First-principles data

[r2SCAN+rVV10] (100)-oriented CeHf₇O₁₆ surface (P1, triclinic): surface energy = 1.54 J/m2
[r2SCAN+rVV10] In4As3Te (I-42m), (114) surface: surface energy = 0.48 J/m2
[r2SCAN+rVV10] (1̄12)-oriented Ge₄SeS₃ surface (P1̄, triclinic): surface energy = 0.34 J/m2
[DFT-r2SCAN] BaTi₆O₁₃ (barium hexatitanate) (P1̄, triclinic), (211̄)-oriented surface: surface energy = 0.87 J/m2
[DFT-r2SCAN] (210)-oriented MgNiP surface (Pnma, orthorhombic), spin polarization neglected: surface energy = 0.96 J/m2
[DFT-r2SCAN] (112)-oriented BaAl₃Si surface (I4mm, tetragonal): surface energy = 0.66 J/m2
[DFT-r2SCAN] (001)-oriented Pd₂CuBe surface (P4/mmm, tetragonal): surface energy = 1.77 J/m2
[DFT-r2SCAN] (112̄0)-oriented Ca₄Te₃S surface (R3m, rhombohedral): surface energy = 0.36 J/m2
[DFT-r2SCAN] Mg2GeS4 (I-4), (211) surface: surface energy = 0.67 J/m2
[r2SCAN+rVV10] (011)-oriented α-cadmium sulfate surface: surface energy = 0.50 J/m2
[r2SCAN+rVV10] (001)-oriented Ti₂AlGe₃ surface (Amm2, orthorhombic): surface energy = 1.39 J/m2
[DFT-r2SCAN] (102)-oriented Mn₃Fe₁₃ surface (Amm2, orthorhombic): surface energy = 2.35 J/m2
[r2SCAN+rVV10] (015)-oriented MoPt₂ surface (Immm, orthorhombic): surface energy = 2.96 J/m2
[r2SCAN+rVV10] KSiH₃ (potassium silanide) (Pnma, orthorhombic), (001)-oriented surface: surface energy = 0.26 J/m2
[DFT-r2SCAN] (112̄0)-oriented TlZnGaO₄ surface (R3m, rhombohedral): surface energy = 0.97 J/m2
[DFT-PBEsol] MoB (molybdenum monoboride) (I4₁/amd, tetragonal), (112)-oriented surface: surface energy = 3.00 J/m2
[r2SCAN+rVV10] (510)-oriented Fe₃Co₇ surface (C2/m, monoclinic): surface energy = 2.86 J/m2
[DFT-r2SCAN] (110)-oriented YCrB₄ surface (Pbam, orthorhombic): surface energy = 2.98 J/m2
[r2SCAN+U] MgMo2O4 (Fd-3m), (001) surface (remark: may be polar): surface energy = 1.87 J/m2
[r2SCAN+rVV10] (001)-oriented Cu₂C₆N₅H₄Br surface (Cc, monoclinic): surface energy = 0.36 J/m2
[DFT-r2SCAN] ThSc4 (Cmmm), (130) surface: surface energy = 1.31 J/m2
[r2SCAN+rVV10] (101̄1)-oriented Pb₉(ClO₄)₂F₁₆ surface (R3̄, rhombohedral): surface energy = 0.42 J/m2
[DFT-PBEsol] (021)-oriented Sc₂Rh₃Ge₅ surface (C2/c, monoclinic): surface energy = 1.23 J/m2
[DFT-r2SCAN] (010)-oriented Pb₄Hf₃TiO₁₂ surface (Pm, monoclinic): surface energy = 1.27 J/m2
[DFT-r2SCAN] (101̄4)-oriented ThUC₂ surface (R3̄m, rhombohedral): surface energy = 1.13 J/m2
[DFT-r2SCAN] (010)-oriented Tb₂Mg₃Ni₂ surface (Cmmm, orthorhombic), spin polarization neglected: surface energy = 0.86 J/m2
[DFT-r2SCAN] Sc3IrSi3 (Pnma), (103) surface: surface energy = 1.71 J/m2
[DFT-r2SCAN] (111̄)-oriented ZrNb₅C₄ surface (C2/m, monoclinic): surface energy = 2.56 J/m2
[DFT-r2SCAN] (201)-oriented URuSi surface (Pnma, orthorhombic): surface energy = 1.81 J/m2
[DFT-r2SCAN] (001)-oriented ScNi₄P₃ surface (P4/mmm, tetragonal), spin polarization neglected: surface energy = 1.37 J/m2
[DFT-r2SCAN] Cu2CdGeTe3S (Cm), (10-1) surface (remark: may be polar): surface energy = 0.41 J/m2
[r2SCAN+rVV10] (101)-oriented BiInSe₃ surface (P2₁/m, monoclinic): surface energy = 0.30 J/m2